First-principles data

Ta5Rh (space group Cmmm) was studied in DFT (r2SCAN), where its ħω_p (intraband, unscreened) equals 5.13 eV, its lowest bare plasma energy over all polarisations equals 4.01 eV, its lowest plasmon energy ħω_pl equals 22.09 eV, its −Re(ε)/Im(ε) at a wavelength of 633 nm equals 0.29, its absorptance averaged over the solar spectrum in the opaque limit equals 33 % and its visible transmittance T_vis at a film thickness of 10 nm equals 18 %.
Cs3NaSb2 (space group C2/c) was studied in r²SCAN+rVV10, where its abs(CQ) for Sb equals 576 MHz and its highest-frequency Sb NQR line equals 172 MHz.
Within r²SCAN shifted to the HSE06 gap, CaAgAlF6 (space group P-31c) is found to have a n(E ⊥ c) at 589 nm of 1.48 and a refractive index along the c axis at 589 nm of 1.47.
Within r²SCAN+U, Ba2NpCmO6 (space group C2/m) is found to have an E_form of -3.4 eV/atom.
Within DFT (r2SCAN), MnRu (space group Pm-3m) is found to have an average partial charge on manganese by Bader partitioning of 0.70 e and an average partial charge on ruthenium by Bader partitioning of -0.70 e.
Ba2NiIrSi2 (space group P-4m2) was studied in r²SCAN+rVV10, where its mean Bader atomic volume of barium equals 38.8 Å3, its mean Bader atomic volume of nickel equals 13.8 Å3, its mean Bader atomic volume of iridium equals 24.5 Å3 and its mean Bader atomic volume of silicon equals 22.2 Å3.
Within DFT (r2SCAN), Mn6SiB2 (space group Immm) is found to have a nearest-neighbour spacing d(B–B) of 1.80 Å, a Mn–B nearest-neighbor distance of 2.07 Å and a Mn–Si nearest-neighbor distance of 2.38 Å.
Within DFT (r2SCAN), PrCu2Ge2 (space group I4/mmm) is found to have a width of the energy range where the principal components of Re ε differ in sign of 0.00 eV and an average interband ε₂ between 800 and 2500 nm of 20.
Within r²SCAN+rVV10, PSeS3 (space group P2_1/c) is found to have an elastic constant C11 of 17.7 GPa, an elastic constant C12 of 10.1 GPa, an elastic constant C13 of 10.3 GPa, an elastic constant C22 of 23.9 GPa, an elastic constant C23 of 13.3 GPa and an elastic constant C33 of 23.4 GPa.
Zr4AlC2P (space group P-6m2) was studied in DFT (r2SCAN), where its volume equals 17 Å^3/atom.
La4RhSe2S (space group P2/m) was studied in r²SCAN+rVV10, where its E_form equals -1.9 eV/atom.
YBiFe6(BO3)8 (space group P2) was studied in r²SCAN+U, where its mean Bader atomic volume of yttrium equals 12.8 Å3, its mean Bader atomic volume of bismuth equals 17.1 Å3, its mean Bader atomic volume of iron equals 7.6 Å3, its mean Bader atomic volume of boron equals 1.5 Å3 and its mean Bader atomic volume of oxygen equals 13.2 Å3.
Within r²SCAN+rVV10, Tl3AsS3 (space group R3m) is found to have a CBM effective mass of 0.43 m₀.
Cs4KNaSb2 (space group P-6m2) was studied in r²SCAN with spin–orbit coupling, where its valence-band spin splitting Δv equals 16 meV, its linear-in-k valence-band spin-splitting parameter equals 0.19 eV Å and its CB spin splitting equals 0.00 meV.
Within DFT (r2SCAN), Ca3PtN (space group Pnma) is found to have an ε″ (interband, 3 eV) of 11 and an ε″ (interband, 5 eV) of 2.9.
MnFeCuGe2 (space group Pmma) was studied in DFT (r2SCAN), where its plasma energy equals 4.30 eV, its Fermi velocity vF (rms) equals 4.68 ×10⁵ m/s, its figure of merit ρ0λ equals 14.9 ×10⁻¹⁶ Ω m², its lowest Drude plasma frequency equals 3.49 eV, its maximum plasma frequency equals 5.25 eV and its ρλ product along the best axis equals 10.8 ×10⁻¹⁶ Ω m².
ScIrSi3 (space group I4mm) was studied in DFT (r2SCAN), where its ħω_p (intraband, unscreened) equals 4.07 eV, its lowest bare plasma energy over all polarisations equals 3.88 eV, its lowest plasmon energy ħω_pl equals 19.04 eV, its absorptance averaged over the solar spectrum in the opaque limit equals 41 %, its visible transmittance T_vis at a film thickness of 10 nm equals 14 % and its width of the energy range where the principal components of Re ε differ in sign equals 0.00 eV.
Within r²SCAN+rVV10, Ba3Au8Bi3 (space group C2/m) is found to have a worst-axis resistivity scaling figure of merit ρ0 × λ of 48.6 ×10⁻¹⁶ Ω m².
SrYAuTe2Se (space group Cmcm) was studied in hybrid DFT (HSE06), where its calculated band gap equals 1.4 eV.
Within DFT (r2SCAN), CuAg14Ge (space group Amm2) is found to have a Cu-3d N(EF) per eV per Cu atom of 0.10, an Ag-4d N(EF) per eV per Ag atom of 0.047, a Ge-4s N(EF) per eV per Ge atom of 0.10 and a Ge-4p N(EF) per eV per Ge atom of 0.66.
Within DFT (r2SCAN), Mg4PdIn3 (space group P4/mmm) is found to have a Mg–Pd nearest-neighbor distance of 2.74 Å and a Mg–In nearest-neighbor distance of 3.14 Å.
Within DFT (r2SCAN), K3SmSi2O7 (space group P63/mcm) is found to have a me* in the ab plane of 0.63 m₀ and an effective mass of electrons along the crystallographic c axis of 0.53 m₀.
Rb2HoYS4 (space group P2/m) was studied in r²SCAN+rVV10 shifted to the HSE06 gap, where its refractive index at 589 nm normal to the ab plane equals 2.17, its refractive index at 589 nm for light polarized along b equals 2.27 and its index of refraction along a at a wavelength of 589 nm equals 2.27.
Within DFT (r2SCAN), ThRu2Ge2 (space group I4/mmm) is found to have a reflection dip wavelength λ_dip of 420 nm and a minimum reflectance of the dip of 40 %.
Within DFT (r2SCAN), BaAg2O3 (space group Pmmn) is found to have a density of states at the Fermi level of 0.25 per eV per atom.
filled skutterudite Co4SnSb12 was studied in DFT (r2SCAN), where its elastic constant C11 equals 190 GPa, its elastic constant C12 equals 41.6 GPa and its elastic constant C44 equals 42.9 GPa.
Within DFT (r2SCAN), LaNiSi3 (space group I4mm) is found to have a σ_abs/V for a small spherical nanoparticle in water at λ = 400–700 nm of 11 μm²/μm³ and a σ_abs/V for a small spherical nanoparticle in water at λ = 700–1350 nm of 4.5 μm²/μm³.
GaWMoO6 (space group Pc) was studied in r²SCAN+U, where its shear modulus equals 108 GPa, its Young's modulus (Y) equals 282 GPa, its ν equals 0.30, its crystallographic density Dx equals 7.51 g cm⁻³, its incompressibility K equals 240 GPa and its universal anisotropy index A^U equals 1.1.
Within DFT (r2SCAN), La2Pt3AuGa4 (space group P-4m2) is found to have a worst-axis resistivity scaling figure of merit ρ0 × λ of 28.3 ×10⁻¹⁶ Ω m².
SnPO3F (space group P2_1/c) was studied in r²SCAN+rVV10, where its in-plane electron mass equals 0.63 m₀, its electron DOS effective mass equals 0.67 m₀, its Nc at 300 K equals 1.4e+19 cm^-3, its E_CB2 − E_CB1 equals 0.45 eV, its effective mass of a hole (m*h) equals 1.5 m₀ and its in-plane hole effective mass equals 1.8 m₀.
Ba4SrBi3O12 (space group Im-3m) was studied in DFT (r2SCAN), where its reflectivity (450 nm) equals 21 %, its reflectivity (550 nm) equals 15 %, its reflectivity (633 nm) equals 13 % and its reflectivity (650 nm) equals 13 %.
Within r²SCAN+rVV10 shifted to the HSE06 gap, ScPS4 (space group P-1) is found to have an energy at which direct absorption first reaches 1 per micrometre of 2.92 eV, a calculated energy difference ΔE (absorption onset minus band gap) of 0.19 eV, an energy at which direct absorption first reaches 10 per micrometre of 3.66 eV, a direct absorption coefficient at 589 nm of 0.00 per μm and a theoretical maximum power conversion efficiency of a 0.5 μm thick solar cell from direct absorption of 4.7 %.